{"formula": "monoclinic La₃YSc₄O₁₂", "sg": "Pm", "xc": "r2SCAN meta-GGA", "net magnetization [Bohr magnetons per atom]": 0.00}
{"formula": "monoclinic Pb₂MgTeO₆", "sg": "C2/m", "case": "(110) face", "xc": "r²SCAN+U", "ionisation energy [eV]": 5.02}
{"formula": "rhombohedral ordered Ga₀.₅Al₀.₅Sb", "sg": "R3m", "xc": "HSE06+D3", "volume per atom [A^3/atom]": 27.9}
{"formula": "triclinic Mg₂Mn₃O₇", "sg": "P1̄", "xc": "r2SCAN meta-GGA", "maximum local moment m_max [μB]": 3.13, "saturation magnetic polarisation Js [T]": 0.00, "E(lowest non-FM order) − E(FM) [meV per magnetic atom]": -43}
{"formula": "Sr2Al2O5", "sg": "Ima2", "xc": "HSE06 hybrid DFT", "calculated minimum vertical gap between the valence and conduction bands [eV]": 4.70, "density ρ [g/cm^3]": 4.61, "E_compound − E_competing phases [meV atom⁻¹]": 70}
{"formula": "monoclinic Sc₃SbSe₂", "sg": "C2/c", "xc": "r²SCAN+rVV10", "net magnetization [Bohr magnetons per atom]": 0.00}
{"formula": "SrNiSn3", "sg": "I4mm", "case": "(101) surface, no spin", "xc": "r2SCAN meta-GGA", "specific surface energy [J m-2]": 0.72}
{"formula": "Zr4NiZn", "sg": "I422", "case": "(310) surface, no spin", "xc": "r2SCAN meta-GGA", "E_vac − EF [eV]": 3.77}
{"formula": "orthorhombic dichromium carbide", "sg": "Pnnm", "case": "spin-unpolarized", "xc": "r2SCAN meta-GGA", "rigidity modulus [GPa]": 156, "modulus of elasticity [GPa]": 399}
{"formula": "orthorhombic PbGa₂O₄", "sg": "Ama2", "xc": "HSE06 hybrid DFT", "calculated band-gap energy [eV]": 4.78}
{"formula": "tetragonal HfTiCu", "sg": "P4/nmm", "xc": "r2SCAN meta-GGA", "bulk modulus B0 [GPa]": 130}
{"formula": "LaNiZn", "sg": "Pnma", "xc": "r2SCAN meta-GGA", "net magnetization [Bohr magnetons per atom]": 0.00}